Computed values

ordered In₀.₂₅Al₀.₇₅Sb (Pmm2, orthorhombic), -1.5% biaxial strain in the (100) plane
functional: PBE
largest In–ligand distance in the first coordination shell: 2.825 angstrom
out-of-plane strain normal to (100): 0.980 %